{"formula": "triclinic strontium gold silicide SrAu3Si2", "sg": "P-1", "xc": "r²SCAN", "D(E) averaged from about 0.4 eV below to about 0.4 eV above EF [states/eV per atom]": 0.357}
{"formula": "hexagonal Au1 C2 Nb4 Si1", "sg": "P-6m2", "xc": "AM05", "D(E) averaged from about 0.4 eV below to about 0.4 eV above EF [states/eV per atom]": 0.498}
{"formula": "Hf5S2Se6Te2", "sg": "P3m1", "case": "P substituting for Te (site 1 of 2), 1 in 6", "xc": "rVV10", "D(E) averaged from about 0.4 eV below to about 0.4 eV above EF [states/eV per atom]": 0.175}
{"formula": "Nb2W2S5Te3", "sg": "P3m1", "case": "neutral S-on-Te antisite (site 2 of 3), 36-atom cell", "xc": "HISS", "D(E) averaged from about 0.4 eV below to about 0.4 eV above EF [states/eV per atom]": 0.341}
{"formula": "rhombohedral C1 N4 Ti8", "sg": "R-3m", "case": "neutral vacant N site (site 1 of 2), cell size N_atoms = 26", "xc": "r2SCAN-L", "D(E) averaged from about 0.4 eV below to about 0.4 eV above EF [states/eV per atom]": 0.661}
{"formula": "orthorhombic vanadium tantalum niobium oxide V2TaNbO8", "sg": "Immm", "xc": "r²SCAN", "remark": "doubtful: the run may have ended in a false, metastable or unconverged electronic or spin state", "D(E) averaged from about 0.4 eV below to about 0.4 eV above EF [states/eV per atom]": 0.360, "spin polarisation of the electronic states near the Fermi level [%]": 95.23}
{"formula": "Ni3Pt", "sg": "P63/mmc", "xc": "DFT-LDA", "D(E) averaged from about 0.4 eV below to about 0.4 eV above EF [states/eV per atom]": 1.726, "spin polarisation of the electronic states near the Fermi level [%]": -51.16, "maximum local spin moment [μ_B]": 0.662}
{"formula": "cubic intermetallic CrFe4Rh", "sg": "F-43m", "xc": "rSCAN", "D(E) averaged from about 0.4 eV below to about 0.4 eV above EF [states/eV per atom]": 0.951, "spin polarisation of the electronic states near the Fermi level [%]": 37.52, "maximum local spin moment [μ_B]": 3.250}
{"formula": "La6Sn2NO", "sg": "Fm-3m", "case": "C substituting for N, 1 in 4", "xc": "HSE", "D(E) averaged from about 0.4 eV below to about 0.4 eV above EF [states/eV per atom]": 0.554}
{"formula": "Y6ZnTe3S2", "sg": "C2/m", "xc": "HSE", "D(E) averaged from about 0.4 eV below to about 0.4 eV above EF [states/eV per atom]": 0.331}
{"formula": "rhombohedral titanium aluminum carbide Ti2AlC", "sg": "R-3m", "xc": "DFT-LDA", "D(E) averaged from about 0.4 eV below to about 0.4 eV above EF [states/eV per atom]": 0.466}
{"formula": "monoclinic C4 O1 Zr5", "sg": "C2/m", "xc": "r2SCAN+rVV10+SOC", "D(E) averaged from about 0.4 eV below to about 0.4 eV above EF [states/eV per atom]": 0.282}
{"formula": "orthorhombic intermetallic CaSn2Bi2", "sg": "Cmcm", "case": "neutral Bi self-interstitial, cell size N_atoms = 30", "xc": "GGA-PBEsol", "D(E) averaged from about 0.4 eV below to about 0.4 eV above EF [states/eV per atom]": 0.519}
{"formula": "L12 CrNi3", "sg": "Pm-3m", "case": "neutral O at an interstitial site, cell size N_atoms = 32", "xc": "r²SCAN", "D(E) averaged from about 0.4 eV below to about 0.4 eV above EF [states/eV per atom]": 1.113, "spin polarisation of the electronic states near the Fermi level [%]": 53.84, "net μ_spin per cell [μ_B]": 22.55, "maximum local spin moment [μ_B]": 2.752}
{"formula": "trigonal titanium silicide TiSi2", "sg": "P3_212", "case": "Sn substituting for Ti, 1-in-9 replacement", "xc": "optB88-vdW", "D(E) averaged from about 0.4 eV below to about 0.4 eV above EF [states/eV per atom]": 0.399}
{"formula": "monoclinic Nb1 S2 Se2 W1", "sg": "Cm", "case": "neutral S antisite on the Se site (site 1 of 4), cell size N_atoms = 24", "xc": "rVV10", "D(E) averaged from about 0.4 eV below to about 0.4 eV above EF [states/eV per atom]": 0.478}
{"formula": "Y4Zn3Ga", "sg": "R-3m", "case": "neutral Zn vacancy (14-fold site), 32-atom cell", "xc": "r²SCAN", "D(E) averaged from about 0.4 eV below to about 0.4 eV above EF [states/eV per atom]": 0.707}
{"formula": "monoclinic C3 Ge7 Sn2", "sg": "Cm", "xc": "r²SCAN", "D(E) averaged from about 0.4 eV below to about 0.4 eV above EF [states/eV per atom]": 0.055}
{"formula": "VRu2Zn", "sg": "P4/mmm", "xc": "vdW-DF3-opt1", "D(E) averaged from about 0.4 eV below to about 0.4 eV above EF [states/eV per atom]": 0.709}
{"formula": "triclinic intermetallic LaCu2Zn10", "sg": "P-1", "case": "neutral O at an interstitial site, cell size N_atoms = 26", "xc": "r²SCAN", "D(E) averaged from about 0.4 eV below to about 0.4 eV above EF [states/eV per atom]": 0.307}
{"formula": "Ge2Si3C3", "sg": "Pm", "xc": "rev-vdW-DF2", "D(E) averaged from about 0.4 eV below to about 0.4 eV above EF [states/eV per atom]": 0.171}
{"formula": "rhombohedral calcium copper fluoride CaCuF6", "sg": "R-3", "xc": "GGA-PBEsol", "D(E) averaged from about 0.4 eV below to about 0.4 eV above EF [states/eV per atom]": 0.384, "spin polarisation of the electronic states near the Fermi level [%]": 81.42, "maximum local spin moment [μ_B]": 0.519}
{"formula": "triclinic Bi3 Sb1 Sn3", "sg": "P-1", "case": "neutral Bi self-interstitial, cell size N_atoms = 28", "xc": "optB88-vdW", "D(E) averaged from about 0.4 eV below to about 0.4 eV above EF [states/eV per atom]": 0.525}
{"formula": "monoclinic Bi3 S1 Sc6 Te2", "sg": "C2/m", "xc": "GGA-PBEsol", "D(E) averaged from about 0.4 eV below to about 0.4 eV above EF [states/eV per atom]": 0.536, "Voigt–Reuss–Hill shear modulus [GPa]": 37.44, "isotropic Young's modulus in the Voigt–Reuss–Hill (VRH) scheme [GPa]": 95.50, "frequency of the highest optical mode at Γ in the computed cell [cm^-1]": 294.4, "E_mix (ref. Sc2BiTe and Sc2BiS, both R-3m) [meV per atom]": 13.84, "Hill-averaged Poisson ratio": 0.276}